Calculated properties

At the r2SCAN+rVV10 level, the Ir(001)–rhombohedral perovskite-structured LaAlO₃(101̄0) interface shows an interface spacing of 1.59 angstrom.
At the r2SCAN with HSE06 band edges level, the Si(110)–Lu₃Si₅ interface, with interfacial Y (remark: this method failed its lab check) shows an n-type SBH of 0.76 eV and a p-type SBH of 0.36 eV.
At the r2SCAN with HSE06 band edges level, the GaN(0001̄)–Tm interface (remark: this method failed its lab check; 4f levels left out) shows an n-type SBH of 0.34 eV and a p-type SBH of 2.81 eV.
According to HSE06, Y_Ni at the NiSi₀.₅Ge₀.₅(010)/Si₀.₅Ge₀.₅(001) interface (1.62×10¹⁴ atoms/cm²) (remark: another sort of site lies lower; a lone dopant may differ; an idealized interface; the same calculation in r2SCAN failed its lab check) has a barrier height for electrons (ΦB,n) of 0.52 eV and a Schottky barrier height for holes of 0.40 eV.
At the r²SCAN level, the CdZnTe₂(001)–Lu interface shows an interfacial energy of -1.43 J m-2.
At the r2SCAN+rVV10 level, RuB₂(001) on an AlN(112̄0) substrate shows a minimum distance across the interface d_min of 2.16 angstrom and an interfacial dipole energy of -0.59 eV.
At the r2SCAN+rVV10 level, Sb₂Te(0001) on a HfO₂(010) [Pbca] substrate shows a minimum distance across the interface d_min of 2.67 angstrom and an interfacial dipole energy of -0.56 eV.
At the r2SCAN+rVV10 level, 1L GeS/Co(101̄0) (remark: the sheet didn't stay whole) shows an unrelaxed work of adhesion of 2.782 J m-2, an interface distance d of 1.609 angstrom, a WF of the contact of 4.857 eV and a shift of the vacuum level caused by the 2D overlayer of -0.722 eV.
At the r2SCAN+rVV10 with HSE06 band edges level, K₂SiF₆(111) on an Ag₂SO₄(001) substrate shows a valence band offset ΔEv (positive if lower in Ag₂SO₄) of -3.67 eV and a conduction band offset ΔEc (positive if lower in Ag₂SO₄) of 3.37 eV.
At the r2SCAN+rVV10 with HSE06 band edges level, a film of NbRu(101) on ZnTe(100) (remark: this method failed a lab check: a barrier's change between two metals on one substrate) shows an n-type SBH of 0.68 eV and a p-type SBH of 1.35 eV.
At the r2SCAN+rVV10 level, PtSi(100) on a Pb₂ZrTiO₆(110) [perovskite (100)] substrate (remark: this method failed a lab check: work of separation) shows a W_sep of 2.01 J m-2.
According to r²SCAN, C substituting for N at the Pd(001)/GaN(0001) interface (1.42×10¹⁴ atoms/cm²) (remark: the cell has a built-in field; a lone dopant may differ; an idealized interface; this method failed its lab check on Si and Ge) has a barrier height for electrons (ΦB,n) of 1.32 eV and a Schottky barrier height for holes of 1.03 eV.
According to r²SCAN, crystalline Ru on amorphous HfSiO4 (remark: a learned potential made the glass; this method failed its lab check) has an EWF of 4.751 eV.
At the r²SCAN level, Se in place of Si at the interface of C49-TiSi2(021) on Si(110) (1.19×10¹⁴ per cm²) (remark: another sort of site lies lower; the contact is strongly strained; an idealized interface; this method failed its lab check) shows an energy difference ΔE for Si-site substitution in bulk-like Si, measured from the main interface site of 2.16 eV, a ΔE vs. main interface site (Si site, atomic layer 5 of Si) of 2.09 eV, an energy for Si-site substitution in the third atomic layer of Si with respect to the main interfacial site of 1.40 eV, an energy on the substitutional site in the first atomic layer of Si relative to the main interface site of 0.00 eV, an energy of an interstitial at the interface relative to the main interface site of -0.56 eV and a relative energy of a dopant substituting for Si in the 2nd atomic layer of C49-TiSi₂ (main interface site = 0) of 0.17 eV.
According to r2SCAN+rVV10 with HSE06 band edges, SrBi₂Ta₂O₉(100) on an InGaP₂(001) [zincblende (100)] substrate has a valence band offset ΔEv (positive if lower in InGaP₂) of -2.69 eV and a conduction band offset ΔEc (positive if lower in InGaP₂) of -0.74 eV.
According to r2SCAN with HSE06 band edges, the Si(001)–ZrSi interface, with interfacial Au (remark: this method failed its lab check) has an n-type SBH of 0.58 eV and a p-type SBH of 0.53 eV.
At the r²SCAN level, amorphous Ga0.8Hf0.2O1.6 on GaN (remark: a learned potential made the glass) shows an insulator density of 5.862 g/cm^3 and an electronic dielectric constant of the gate insulator of 3.481.
At the r²SCAN level, the GaP(110)–V₂AlC interface shows an interfacial energy of 0.60 J m-2.
At the r2SCAN+rVV10 with HSE06 band edges level, a film of Ni₃P(100) on PtGeSe(010) (remark: this method failed a lab check: a barrier's change between two metals on one substrate) shows an n-type SBH of 0.21 eV and a p-type SBH of 0.69 eV.
According to r2SCAN+rVV10, LiCl(100) on an orthorhombic perovskite BaTiO₃(100) substrate has a W_sep of 0.63 J m-2, a minimum distance across the interface d_min of 1.99 angstrom and an interfacial dipole energy of 0.54 eV.
At the r2SCAN+rVV10 level, the Al₃Sc(111)–SiC(112̄0) (4H type) interface shows an interface spacing of 1.98 angstrom.
According to r2SCAN+rVV10 with HSE06 band edges, t-ZrO₂(101) on an YVO₄(100) substrate has a valence band offset ΔEv (positive if lower in YVO₄) of -0.05 eV and a conduction band offset ΔEc (positive if lower in YVO₄) of 1.19 eV.
At the r2SCAN+rVV10 level, CaMgC₂O₆(101̄1) on a ZnPtF₆(011̄2) substrate shows a W_sep of 0.69 J m-2, a minimum distance across the interface d_min of 1.97 angstrom and an interfacial dipole energy of -1.76 eV.
At the r2SCAN+rVV10 with HSE06 band edges level, a film of ZrPtGe(001) on Nd₂O₂Te(101) (remark: this method failed a lab check: a barrier's change between two metals on one substrate; 4f levels left out) shows an n-type SBH of 1.17 eV and a p-type SBH of 1.00 eV.